DFT results

r2SCAN predicts that an O vacancy in amorphous Ga-Zn oxide (Ga:Zn = 1:2) (remark: a learned potential made the glass; not checked against measurements) has a standard deviation over samples of the long-range migration barrier from the deepest site (charge +2) of 0.25 eV.

transition-state theory on RPBE//r²SCAN+rVV10 gives the etch step (*Ge)2(*GeH)GeH + HF(g) → (*Ge)2GeHF + *GeH2 (HF breaking the Ge-Ge dimer bond) on H-terminated Ge(100)-(2×1) (one H per dimer atom) (1.28 nm² supercell) (remark: r2SCAN+rVV10 missed its lab check on barriers) a log10 of the rate of crossing the barrier in s⁻¹ (from the gas at 1 Torr, per free site, 25 °C) of -18.7, a log10 of the rate of crossing the barrier in s⁻¹ (from the gas at 1 Torr, per free site, 250 °C) of -9.2 and a log10 of the rate of crossing the barrier in s⁻¹ (from the gas at 1 Torr, per free site, 600 °C) of -4.0.